Crystal & Functional & Result \\
\hline
film of hexagonal Mn$_{5}$Ge$_{3}$(10-10) on face-centered cubic Au(110) & r2SCAN+rVV10 & work of separation 2.65 J/m²; shortest distance across 2.55 Å; contact potential -0.209 eV \\
film of tetragonal Nb$_{3}$Si(100) on cubic La(100) & r2SCAN+rVV10 & work of separation 2.89 J/m²; shortest distance across 3.01 Å; contact potential 0.775 eV \\
R-3m RbLaS2(10-14) on Fd-3m Ge(100) & r2SCAN+rVV10 & work of separation 0.743 J/m²; shortest distance across 2.39 Å; interface dipole -1.66 eV \\
film of C-type Dy$_{2}$O$_{3}$(110) on rhombohedral double perovskite Ba$_{2}$BiSbO$_{6}$(10-14) & r2SCAN+rVV10 & work of separation 1.12 J/m²; shortest distance across 2.07 Å; interface dipole -1.08 eV \\